DFT results

## intermetallic Mg₃La₃NiPd₂ (P6̄2m, hexagonal)
DFT-r2SCAN results
formation energy per atom: -0.5 eV per atom

## C3H6N10Se3 (P1), at 2 GPa
M06-SX results
calculated band gap E_g: 1.0 eV